{"compound": "Ti7HfO16", "space_group": "P1", "system": "uniaxially strained by +2% along [001]", "method": "PBEsol", "calculated band-gap energy [eV]": 2.43}
{"compound": "Ag2CuLiCl4", "space_group": "Fmm2", "method": "PBEsol", "calculated band-gap energy [eV]": 1.03}
{"compound": "CS2", "space_group": "P42/mnm", "system": "at p = 2 GPa", "method": "TASK", "calculated band-gap energy [eV]": 3.04}
{"compound": "CuCoRhTa", "space_group": "F-43m", "method": "HSE06", "calculated band-gap energy [eV]": 0.00}